## TiTa5W6 (space group Immm), (001) surface, 13.6 Å film
HSE06 results
electronic density of states near the Fermi level (within about 0.2 eV): 0.774 states/eV per atom

## Cu2CdSiS3Te (space group Cm), Bi substituting for S (site 1 of 2), 1 in 12
r2SCAN results
calculated gap between the highest occupied and lowest unoccupied levels: 0.108 eV